| formula | symmetry | case | method | calculated band gap [eV] |
|---|---|---|---|---|
| rhombohedral ZnSiN2 | #160 | (0001) plane strained biaxially by -2% | HSE06@PBE | 2.19 |